Calculated properties

compound & space group & functional & energy of mixing from Cs4AuBr3 and Rb4AuBr3 in the Cmmm structure [meV/atom] \\
\hline
orthorhombic AuBr3CsRb3 & Amm2 & BEEF-vdW & 4.108 \\